DFT results

Crystal	Space group	Theory	Theoretical band gap [eV]
Ti3Si5O16	P1	r2SCANh	4.82
Co2AlB2	Cmmm	r2SCAN	0.00
Ca2YGa3HfSi2O14	C2	HSE06	5.81
Rb2ZnI4	P2_1/m	HSE06	4.21
GdY2Sc3O6(O2)3	P1	HSE06	5.34
Y7V8O24	P1	HSE06	1.49
KNa10Al11O22	Cm	HSE06	4.54
CaV2O5	Pmmn	HSE06	3.31